DFT results

Compound & Space group & Theory & Shear modulus G [GPa] & Modulus of elasticity [GPa] & Poisson's ratio σ & Density [g/cc] & K [GPa] & A^U \\
\hline
CaNiPN & P4/nmm, #129 & r2SCAN meta-GGA & 72.7 & 184 & 0.27 & 4.44 & 130 & 0.18 \\